Computed values

## a-InGaZnO4 (cooling rate 270 K/ps), Ga atom (bonded to 5 O at 1.81 to 2.12 Å), undefected host, quenched structure no. 4
r²SCAN with semicore states results
remark: such values missed their lab check; a learned potential made the glass; the sign means little, as η is near 1
⁷¹Ga quadrupolar coupling constant C_Q: -22.7 MHz

## α-quartz SiO2 (space group #154), copper-on-silicon substitution, charge 0, spin 3/2, about C2 symmetry, nucleus: Cu with 4 O at 1.78 to 1.79 Å, part of the defect and with the most spin
hybrid DFT (HSE06) results
Voronoi spin population of the atom: 1.168 electrons
Ns↑ − Ns↓ in the atom's PAW sphere: -0.018 electrons
site-projected net spin of p character (PAW sphere): 0.036 electrons
integrated d spin density inside the atomic PAW sphere: 1.127 electrons